First-principles data

compound	space group	system	functional	result
zinc-blende GaSb	F-43m	Zn on Ga's site, charge -1	PBEsol	Zn–Sb interatomic distance (4 closest Sb neighbours) 2.60 Å
AlSb	F-43m	zinc substituting for aluminum, net charge -1 e	HSE06	Zn–Sb interatomic distance (4 closest Sb neighbours) 2.64 Å; Zn–Sb stretching force constant for the 4 nearest Sb neighbors 4.0 eV/Å²